Simulation summary

formula; case; theory; remark; result
gas-phase reaction Zr(N(CH3)2)4 → Zr(CH3NCH2)(N(CH3)2)2 + HN(CH3)2; -; PBE0-D3(BJ); -; "magnitude of the transition state's imaginary frequency 1406 cm-1; C-H distance in the transition state (breaking bond) 1.487 Å; Zr-N distance in the transition state (breaking bond) 2.251 Å; N-H distance in the transition state (forming bond) 1.312 Å"
AlN(10-10) slab with each top Al terminated by a single NH2 and each top N by a single H; "Al atom (in CH5AlN; bonded to N and C, and to 2 N of the surface) of the adsorbed product of the step N-AlMe2* + NH3 → N-AlMe(NH2)* + CH4 (earlier: AlMe3 monomer binds at N-H and loses Me as CH4), θ = 1.08 nm⁻²"; r2SCAN ΔSCF on r2SCAN+rVV10 geometries; "its lab check passed, but had no case like this; the product may have lower forms"; "core-level Al 2p3/2 binding-energy shift (relative to the substrate's own line) -0.10 eV; initial-state part of the Al 2p3/2 shift (relative to the substrate's own line) -0.52 eV; final-state (screening) part of the Al 2p3/2 shift (relative to the substrate's own line) 0.42 eV"
the gas-phase dissociative electron attachment e⁻ + InCl3 → InCl2 + Cl⁻; -; PBE0-D3(BJ)//ωB97X-D3(BJ); not checked against measurements; thermochemical threshold energy at 0 K 0.07 eV
low-density a-InGaZnO4 (ρ = 5.53 g/cm³); "In atom (bonded to 5 O; 2.97 Å from the defect) at an O vacancy holding one H (charge -1; as H on metal; the missing O was bonded to 3 In and 1 Ga; nearest metals Ga at 2.0 Å, In at 2.2 Å, In at 2.3 Å, In at 2.7 Å and In at 3.0 Å)"; HSE06 on r2SCAN geometries; "such values missed their lab check, which had only other elements; a learned potential made the glass; metals trap two of the electrons, and in HSE06 such forms are almost never as stable as charge +1"; quadrupole coupling C_Q of ¹¹⁵In 171 MHz